Computed values

With r2SCAN, we obtain for the (001) surface plane of Sc2InN3 [Pmmn] (9.6 Å thin film) (remark: doubtful: the gap is so narrow that the bands may be crossed or inverted) a calculated smallest direct gap of 0.036 eV.